Calculated properties

We ran r²SCAN+rVV10 on the 6-cation-layer rutile (P42/mnm) GeO₂(100) slab in vacuum (2×2 cell, with 3 HF taken up on each face per 51 Å² cell) (remark: not checked against measurements; sensitive to the arrangement of H) and found that its average Bader charge per cation in cation layer 1 from the higher-E_vac surface is 2.58 e, its average Bader charge per cation in cation layer 2 from the higher-E_vac surface is 2.59 e, its average Bader charge per cation in cation layer 3 from the higher-E_vac surface is 2.59 e, its average Bader charge per cation in cation layer 4 from the higher-E_vac surface is 2.59 e, its average Bader charge per cation in cation layer 5 from the higher-E_vac surface is 2.59 e and its average Bader charge per cation in cation layer 6 from the higher-E_vac surface is 2.58 e. When interstitial C near the interface of SiO2 on 4H-SiC(1-100) (1.0 Å into the amorphous SiO2 from interface 1, bonded to 1 C + 1 O at charge +2, bonded to 1 O at charge -2) is calculated with HSE06 (remark: one site in one model; one charge is only metastable; includes a wider rearrangement of the stack; its rebonding leaves an atom further out short of a bond; this method missed its lab check; includes rebonding), the vertical -2 → -1 trap level referenced to the VBM of 4H-SiC is 1.68 eV, the Franck-Condon shift in the final state of the -2 → -1 charge transition is 1.78 eV and the ΔQ (-1/-2) is 4.8 amu^½ Å. When Ge on Ga's site next to Mn on Ga's site in wurtzite GaN (P63mc) (in its lowest form at each charge) is calculated with DD-r²SCAN (remark: not checked against measurements), the lowest principal elastic dipole moment at charge 0 (positive sign: defect expands the lattice) is 3.4 eV, the second-largest principal component of the elastic dipole tensor for charge state 0 (positive if the defect expands the lattice) is 3.7 eV and the largest principal value of the elastic dipole tensor in charge state 0 (positive for lattice expansion) is 4.9 eV. We ran r²SCAN on HSE06 geometries on a Sc–Sc defect pair (Sc_Mg–Sc_Mg) in MgO (Fm3̄m, cubic) (charge 0, spin 1, about D2h symmetry, nucleus: Mg with 6 O at 2.08 to 2.15 Å, 2.95 Å from the atom with the most spin, mean of 4 alike) and found that its CQ(²⁵Mg) is -1.09 MHz and its site spin magnetisation (Voronoi-cell integration) is 0.020 electrons. We ran DD-r²SCAN on an Ir substitutional on In (Ir_In) in bixbyite In₂O₃ (Ia3̄, cubic) (on the In site with 6 O neighbours at a mean 2.18 Å, net spin 2 μB at charge +2 and 1 μB at charge +1) (remark: such barriers missed their lab check, and real ones can be far lower) and found that its non-radiative electron-capture barrier by Marcus theory, starting from charge state +2 is 0.39 eV. When a Ga dangling bond (backed by three N) with Zn in place of the Ga near the interface of Al2SiO5 on GaN(0001) (0.8 Å into the GaN from interface 1, the Ga face, (0001), of GaN against Al2SiO5) is calculated with HISS (remark: one site in one model; shallow levels aren't counted), the charge state stable throughout the band gap of GaN is 0.00 e. We ran rev-vdW-DF2 on the reaction BI3* → BI2* + I* on Mo(321) (remark: this method missed its lab check; the saddle is mainly another motion than the bond's breaking; a reactant or product has no intact minimum; further bonds break past the saddle) and found that its transition-state energy relative to the gas-phase reactant is -2.14 eV. We ran transition-state theory with Eckart tunneling on CCSD(T)//ωB97X-D3(BJ) on the homogeneous gas-phase protolytic reaction between MoF₆ and PH₃ producing Mo(PH₂)F₅ and HF (remark: the same calculation in ωB97M-V missed its lab check on rates; its basis overbinds saddles with such heavy atoms, so the barrier is probably too low) and found that its base-10 logarithm of the limiting high-pressure rate constant k∞ in cm³ molecule⁻¹ s⁻¹ at 100 °C is -31.1, its base-10 logarithm of the limiting high-pressure rate constant k∞ in cm³ molecule⁻¹ s⁻¹ at 200 °C is -27.3, its base-10 logarithm of the limiting high-pressure rate constant k∞ in cm³ molecule⁻¹ s⁻¹ at 300 °C is -24.8 and its base-10 logarithm of the limiting high-pressure rate constant k∞ in cm³ molecule⁻¹ s⁻¹ at 400 °C is -23.0. When Hf-site Ge near the a-HfO₂/a-InGaZn₄O₇ interface (1.1 Å into the amorphous HfO2 from interface 1, at a site bonded to 5 O) is calculated with HISS (remark: one site in one model; shallow levels aren't counted; includes a wider rearrangement of the stack), the stable charge state at the VBM of amorphous InGaZn₄O₇ is 2 e and the q(EF = E_CBM), a-InGaZn₄O₇ is 0.00 e. We ran LAK on r²SCAN geometries on an O atom (bonded to 1 In and 2 Ga at 1.86 to 2.11 Å) in non-crystalline In-Ga oxide of metal composition In:Ga = 1:5 (defect-free, quenched sample 6) (remark: such values missed their lab check; a learned potential made the glass) and found that its ¹⁷O C_Q is 5.25 MHz. We ran PBEsol on r²SCAN geometries on Au interstitial in a-Ru₄₆W₂₈N₂₆ (relaxed from the largest voids, mean over sites) (remark: the same calculation in r2SCAN missed its lab check; a learned potential made the glass; other atoms move most in some hops; the glass settled further at some sites; single hops understate the barrier to diffusion) and found that its lowest hopping barrier (single jump) is 2.00 eV and its E_sol at the TS of the minimum-barrier hop (vs. bulk Au) is 2.95 eV. When an O atom (bonded to 2 Ga and 1 Zn; 2.77 Å from the defect) (the lower in coupling of 2 such) at interstitial H (charge -1; as H on metal; nearest metals Ga at 1.6 Å, Ga at 2.7 Å, Zn at 3.0 Å, Zn at 3.0 Å and Ga at 3.1 Å) in non-crystalline Ga-Zn oxide of metal composition Ga:Zn = 2:1 is calculated with HSE06 on r²SCAN geometries (remark: such values missed their lab check; a learned potential made the glass; usually not the lowest form at this charge), the ¹⁷O C_Q is 5.55 MHz. When one He atom in MgSiO₃ in non-crystalline form (at one cell's bottleneck, in a ring of 2 Mg, 3 Si and 5 O atoms, centred 1.82 Å from the nearest atom of the undisturbed glass, closest contact He to Mg 1.88 Å, at the transition state) is calculated with r²SCAN+rVV10 (remark: a learned potential made the glass), the Bader topological charge of He is -0.04 e, the displacement of the most displaced atom of the amorphous host is 0.28 angstrom and the deformation energy of the glass is 0.17 eV. We ran r2SCAN on an O–C defect pair (O_N–C_B) in h-BN (at the measured lattice, charge 0, Cs symmetry, atom: the defect's O, with 2 B as neighbours) and found that its Einstein frequency along the stiffest axis (all other atoms fixed) is 893 1/cm, its second-highest vibrational wavenumber from the single-atom partial Hessian (all other atoms frozen) is 648 1/cm and its lowest vibrational wavenumber from the single-atom partial Hessian (all other atoms frozen) is 363 1/cm. When Be on Re's site at the I2 stacking fault on (0001) in Re (P6₃/mmc, hexagonal) is calculated with r2SCAN (remark: this method missed its lab check; the reference site may not be converged), the change in fault energy per 1% of sites, estimated for a dilute random solid solution is 15.8 mJ/m². When the Mn-O pair (Mn on Al's site and interstitial O) in Al (Fm3̄m, cubic) (108-site supercell) is calculated with PBEsol on rescaled r²SCAN geometries (remark: not checked against measurements; may not be converged with the k-mesh; only an order of magnitude, with no vibrational entropy), the log10 of the equilibrium association constant K = [XY]/([X][Y]) in dilute solution at 100 °C (pair and free-solute concentrations per host atom) is 1.6 and the log10 of the equilibrium association constant K = [XY]/([X][Y]) in dilute solution at 400 °C (pair and free-solute concentrations per host atom) is 1.4.